Simulation summary

Mg3ScNi4 in P4/mmm, (110) surface, 4.4 Å film by BLYP => D(E) averaged from about 0.2 eV below to about 0.2 eV above EF 0.721 states/eV per atom
Cu2Sn3 in R-3c, (0001) surface, 5.2 Å film by r2SCAN => surface energy per unit area 0.80 J/m^2
Sr2Au4ZnGe3 in P-4m2, neutral Au vacancy (site 2 of 3), 30-atom cell, from the pure elements by HSE06 (remark: doubtful: it includes the strain energy of another functional's geometry) => ΔEf 0.94 eV
orthorhombic RuWO5 in Pmma, (100) surface, film thickness 5.8 Å by r2SCAN => workfunction 4.74 eV
orthorhombic PtSi in Pnma, Pb replacing Si (Pb_Si), 6.25% Pb substitution by PBEsol => cell parameter a 5.673 angstrom, unit-cell parameter b 3.616 angstrom, length of lattice vector c 5.969 angstrom, average distance from the dopant site to its 8 nearest neighbors 2.796 angstrom, lattice volume change on a per-atom basis 2.779 %
tetragonal Zr2TiNbN4 in P4mm, neutral vacancy on the N sublattice (V_N) (next to 1 Ti and 5 Zr), 32 atoms per supercell by PBEsol => D(E) averaged from about 0.4 eV below to about 0.4 eV above EF 0.400 states/eV per atom
FeBi2HfO6 in P21/c by r²SCAN+rVV10 => maximum local spin moment 3.537 Bohr magnetons
orthorhombic ordered Mg0.5Zn0.5Na2SiSe4 in Amm2 by HSE12 (remark: doubtful: it includes the strain energy of another functional's geometry) => formation energy referenced to the I-42m phases of MgNa2SiSe4 and ZnNa2SiSe4 1.367 meV atom⁻¹
hexagonal V2RhC in P63/mmc, neutral vacancy on the Rh sublattice (v_Rh), 32 atoms per supercell by r2SCAN => average outward breathing displacement of the defect's nearest neighbours -0.021 angstrom, greatest distance moved by any host atom 0.058 angstrom
chalcopyrite CuGaSe2 in I-42d, (110) surface, 5.9 Å film by HSE06 => calculated lowest direct band-gap energy E_dir 1.903 eV [experiment: bulk CuGaSe2 (I-42d): band gap 1.6 eV]
hexagonal In3BN4 in P63mc, Ga replacing B (Ga_B), 25% Ga substitution by DSH => calculated largest Eg near the Fermi energy 1.177 eV, calculated energy gap between occupied and unoccupied states 1.177 eV
tetragonal BeCd4Te5 in I-4 by MS2 => calculated largest Eg near the Fermi energy 1.397 eV, calculated energy gap between occupied and unoccupied states 1.397 eV
tetragonal Mg6CoNiO8 in P4/mmm, neutral vacancy on the Mg sublattice (V_Mg) (site 3 of 3), 32 atoms per supercell by HSE06 (remark: doubtful: the run may have ended in a false, metastable or unconverged electronic or spin state) => calculated largest Eg near the Fermi energy 0.975 eV, calculated energy gap between occupied and unoccupied states 0.000 eV, total magnetization of the cell 8 Bohr magnetons, maximum local spin moment 2.143 Bohr magnetons
tetragonal BaCuGa3 in I4mm by r²SCAN-L => D(E) averaged from about 0.2 eV below to about 0.2 eV above EF 0.409 states/eV per atom
monoclinic CaTa2O6 in C2/m by revPBE0 => calculated largest Eg near the Fermi energy 6.672 eV, calculated energy gap between occupied and unoccupied states 6.672 eV [experiment: CaTa2O6 (phase not stated): band gap 4.0 eV]
tetragonal ScRhCu2 in I4/mmm, (100) surface, film thickness 3.7 Å by r2SCAN => surface energy per unit area 1.69 J/m^2
hexagonal Ba4Ta2O9 in P63/m, P replacing O (P_O) (4-fold site), site fraction 1/18 by r2SCAN => substitutional energy 5.28 eV
tetragonal HfTiCu in P4/mmm, (110) surface, film thickness 8.6 Å by HSE06 => calculated electronic band gap 0.00 eV
tetragonal Co2NiCu in I-4m2 by OFR2 => D(E) averaged from about 0.2 eV below to about 0.2 eV above EF 1.002 states/eV per atom, average electron speed at the Fermi level 2.677 10⁵ m/s, degree of spin polarisation around EF -68.91 %, maximum local spin moment 1.800 Bohr magnetons
orthorhombic PbTi2O5 in Pmmn, (100) surface, film thickness 3.7 Å by HSE06 => calculated electronic band gap 5.14 eV
A15 Mo3Al in Pm-3n, Sc replacing Al (Sc_Al), site fraction 1/8 by r2SCAN => substitutional energy 1.88 eV
ZrB2, thin (10-11)-oriented layer, roughly 13 angstroms thick by PBEsol => D(E) averaged from about 0.2 eV below to about 0.2 eV above EF 0.222 states/eV per atom
Lu2GeSiO7 in Cm, Ga substituting for Si, 1 in 4 by PBEsol => total magnetization of the cell 1 Bohr magnetons, maximum local spin moment 0.130 Bohr magnetons
MnAsS4 in C2/m by HSE06 => maximum local spin moment 3.202 Bohr magnetons